PBEsol run on S at the Σ11 symmetric tilt grain boundary of bcc Mo with boundary plane (332) and tilt axis [1-10], one solute atom per 0.93 nm² (remark: only its sign in r2SCAN was checked against measurements) finished: Rice-Wang change in cleavage work per impurity atom (negative when embrittling), impurity left in place on cleavage = -1.96 eV
r²SCAN+rVV10 run on GaN(10-10) surface terminated by one NH2 per top-layer Ga and one H per top-layer N, reaction N-H* + GaMe3 → N-GaMe2* + CH4 (first ligand exchange), 0.99 nm² cell finished: zero-point correction to E_a from the adsorbed state = -0.14 eV, zero-point energy correction to the transition-state energy relative to the separated reactants = -0.07 eV, ZPE contribution to the adsorption energy of the precursor state before reaction = 0.07 eV, ZPE contribution to the overall reaction energy, with reactants and products both at infinite separation = -0.01 eV
r²SCAN + Boltzmann transport with electron-phonon scattering run on rock-salt SnP (Fm-3m) (remark: this method missed its lab check) finished: electron-phonon resistivity ρ_e-ph at T = 295 K = 9.08 μΩ·cm, electron mean free path at 295 K, ρλ/ρ_ph = 10.1 nm
PBEsol on HSE06 geometries run on GaInO4Zn (P2/m, #10), defect pair of Sn replacing Ga and a F interstitial defect, Ga and Zn ordered in rows, charge +1, spin 1/2, about Cs symmetry, nucleus: F with 2 Zn at 1.95 Å and 1 Sn at 2.07 Å, part of the defect, 2.29 Å from the atom with the most spin (remark: in a test radical the isotropic part was over 25% off the all-electron value) finished: isotropic ¹⁹F hyperfine coupling constant = 88.1 MHz, ¹⁹F dipolar hyperfine coupling T (A∥ = A_iso + 2T) = 50.1 MHz
PBE0-D3(BJ)//ωB97X-D3(BJ) run on gas-phase bond fission of NbOBr yielding NbO + Br (remark: not checked against measurements) finished: bond dissociation energy D_0 = 3.81 eV
ωB97X-D3(BJ) run on gaseous ZrCl3(OiPr)⁻, doublet, anion of: trichloro(isopropoxo)zirconium finished: Hirshfeld atomic charge of Zr = 0.40 e, Hirshfeld atomic charge of each Cl = -0.36 e, isopropoxide ligand charge (Hirshfeld) = -0.31 e, unpaired spin population on zirconium from Hirshfeld analysis = 0.84, Hirshfeld spin on each Cl = 0.04, Hirshfeld spin population of the OiPr group = 0.04
rev-vdW-DF2 run on CH4(ads) → CH3(ads) + H(ads) on Si-terminated PtSi(011) (axes b < a < c) (remark: this method missed its lab check) finished: activation barrier relative to the adsorbed reactant = 1.23 eV, apparent activation energy relative to the gas-phase reactant = 1.10 eV
HSE06 run on zinc-blende GaAs (F-43m), vacancy of Ga next to interstitial H, charge -1, spin 1/2, about Cs symmetry, nucleus: Ga with 4 As at 2.43 to 2.47 Å, 2.43 Å from the atom with the most spin, mean of 2 alike (remark: probably depends on the cell's size) finished: integrated spin magnetization in the atom's Voronoi volume = 0.005 electrons, s-orbital spin population in the atom's PAW sphere = -0.003 electrons, d-orbital spin population in the atom's PAW sphere = 0.004 electrons
rev-vdW-DF2 run on bare silicon (001) surface with a 2×1 reconstruction, band of the symmetric Ge-Si stretch of SiH2 bonded to two Ge (one mode per cell) at the reacting site after the step SiH2(g) → SiH2* (at neighbouring atoms of two dimers in one row (bare Ge and bare Ge)), 2.4 nm² cell (remark: the product may have lower forms; less sure, as it couples to atoms that were held) finished: vibrational frequency in the harmonic approximation = 297 cm⁻¹
LC-ωPBE-D3(BJ)/SMD//B3LYP-D4 run on aq. H2O2 oxidation of SiH2(OH)-SnH3 (Si-Sn bond, SiGeSn cluster model), 3 further explicit waters, etchant at 1 mol/L, multistep oxidation (remark: this method missed its lab check; the change with temperature is unreliable; a lower path may exist) finished: log10 k (Eyring, per bond, k in s⁻¹, 80 °C, 1 M etchant) = -5.1
optB88-vdW//rev-vdW-DF2 run on loss of one H atom from adsorbed SiH2Cl2 to the surface, forming SiHCl2* and H*, on Si-terminated NiSi2(111) (remark: the same calculation in rev-vdW-DF2 missed its lab check) finished: activation barrier relative to the adsorbed reactant = 0.54 eV, apparent activation energy relative to the gas-phase reactant = 0.10 eV
LAK on r²SCAN geometries run on a-InGaZnO (In:Ga:Zn = 1:2:1), O atom (bonded to 1 In, 1 Ga and 1 Zn at 1.84 to 2.10 Å), defect-free, quenched sample 3 (remark: such values missed their lab check; a learned potential made the glass) finished: C_Q(¹⁷O) = 5.11 MHz
rev-vdW-DF2//r²SCAN+rVV10 run on amorphous Si3N4 film surface with NH2 and NH site densities of 4.3 and 4.3 nm⁻², respectively, reaction N-H* + MoO2Cl2 → N-MoO2Cl* + HCl at a full inhibitor layer of CF3C2H4SH (bound by CF3C2H4SH + NH2* → C3H4SF3* + NH3; 3.4 per nm²), less one molecule per cell,, 1.16 nm² cell (remark: not checked against measurements; its edge-sharing tetrahedra may be unusually reactive; one patch of a glass that a learned potential made; the reference layer relaxed to a lower form; the slab has a lower form) finished: reaction energy to the adsorbed products, relative to the separated reactants = 0.12 eV, reaction energy between isolated reactants and isolated products = 0.56 eV
r2SCAN run on about 15 Å of melt-quenched TiN sandwiched between fcc Rh(111) contacts, mean of 3 small samples, listed from the bottom up, close-packed rows parallel, the two leads aligned (remark: this method missed its lab check; a learned potential made the glass; the film is partly ordered; it has moments that may be an artifact) finished: rigid W_sep at the weakest rigid cut = 3.67 J m-2, relaxed work of separation at the weakest rigid cut = 2.72 J m-2
HISS run on monoclinic ZrO2 (P21/c), Si on Zr's site, net spin 1 μB at charge +1 and 0 μB at charge 0, in a metastable form at charge 0 (remark: it has rearranged away from the named sites; such values missed their lab check) finished: vertical emission energy for radiative capture of an electron by the defect in charge state +1 = 2.86 eV, Franck-Condon photoionization energy for electron release from charge 0 = 6.06 eV
LDA run on polar orthorhombic HfO2 (space group Pca2₁), (011) film at 0% biaxial strain, single domain, axis 1 the long one and 3 along the polarization as counted from fluorite (remark: not checked against measurements) finished: second-order elastic constant C44 = 97 GPa, second-order elastic constant C55 = 103 GPa, second-order elastic constant C66 = 145 GPa
transition-state theory on r²SCAN on r²SCAN+rVV10 geometries run on amorphous-phase SiO2, one Kr atom (remark: not checked against measurements; a learned potential made the glass; uncertain by an order of magnitude or more) finished: log10 of the permeation coefficient in mol/(m·s·Pa) (low-pressure limit, 200 °C, median of 5 cells) = -34.8, log10 of the permeation coefficient in mol/(m·s·Pa) (low-pressure limit, 400 °C, median of 5 cells) = -28.7, log10 of the permeation coefficient in mol/(m·s·Pa) (low-pressure limit, 900 °C, median of 5 cells) = -22.5
PBEsol (partly with r²SCAN force constants) + T-matrix and Boltzmann transport run on cubic BAs (F-43m), interstitial N, charge -1, no free-carrier scattering, 1e20 defects/cm³ (remark: the same calculation in r2SCAN missed its lab check on dopants that give free carriers; from a small supercell, whose images affect the defect strongly; rough, as an atom is too loosely held to be harmonic; rough, as it relaxed to another structure than r2SCAN's; that move may be an artifact of one k-point; rough, as its distortion may be an artifact of one k-point) finished: reduction in lattice thermal conductivity at 300 K = 85 %, defect contribution to the thermal resistivity at 300 K = 4.5 m K/kW
r2SCAN run on antipolar orthorhombic (Pbca) ZrO2 with Al on 12.5% of the cation sites, Ti on 6.25% of the cation sites and compensating vacancies on 3.12% of the O sites, stress-free, one quasi-random Zr26Al4Ti2O62 cell (remark: not checked against measurements) finished: shortest pseudocubic lattice parameter = 5.008 Å, b_pc (a_pc ≤ b_pc ≤ c_pc) = 5.058 Å, longest edge of the pseudocubic cell = 5.193 Å
PBE0-D3(BJ)//ωB97X-D3(BJ) run on gas-phase dissociative electron attachment e⁻ + GaMe2Ph → GaMe2 + Ph⁻ (remark: not checked against measurements) finished: 0 K thermochemical threshold energy = 2.69 eV
PBEsol run on Ruddlesden-Popper phase Sr3Ti2O7, (001) film clamped to the lattice of SrMoO3, space group Cmc21, the ideal Ruddlesden-Popper cell's axes a ≤ b (remark: the same calculation in r2SCAN+rVV10 missed its lab check; functionals give different space groups; the cell is polar, so this may be a frozen ferroelectric's response; r2SCAN+rVV10 missed a lab check of how strain shifts anatase's soft mode) finished: ω_soft (E ∥ a) = 84 cm⁻¹, polar soft-mode frequency ω_SM along b = 84 cm⁻¹, frequency of the soft mode polarized along c = 190 cm⁻¹, soft-mode fraction of the ionic dielectric constant along a = 0.25, fraction of the b-axis ionic permittivity due to the soft mode = 0.25, soft-mode fraction of the ionic dielectric constant along c = 0.29
harmonic transition-state theory on RPBE//rev-vdW-DF2 run on surface reaction AlH2(Me-amd)(ads) → AlH2(ads) + Me-amd(ads) on Al/Ir-terminated IrAl(110), Me-amd: N,N'-dimethylacetamidinate (remark: a bond is so stretched that an adsorbate may be little more than its pieces; the barrier may be far too high, as the path may not begin at the reactant's lowest pose; DFT didn't follow the whole path) finished: log10(k_f/s⁻¹) at 200 °C = -15.6, log10(k_f/s⁻¹) at 300 °C = -11.2, log10(k_f/s⁻¹) at 400 °C = -8.0, log10(k_rev/s⁻¹) at 300 °C, per site at unit coverages = 4.1
r²SCAN + T-matrix and Boltzmann transport run on 4H-CSi, S replacing C, 4H polytype, hexagonal (h) C site, neutral, 1e20 defects/cm³, averaged over directions (remark: this method missed its lab check) finished: phonon heat conductivity at a temperature of 200 K = 454 W/(m K), phonon heat conductivity at a temperature of 400 K = 170 W/(m K), phonon heat conductivity at a temperature of 600 K = 110 W/(m K)
PBE0-D3(BJ)//ωB97X-D3(BJ) run on gas-phase dissociative ionization e⁻ + TiMeCl2 → TiCl2 + CH3⁺ + 2 e⁻ (remark: not checked against measurements) finished: 0 K thermochemical threshold energy = 12.46 eV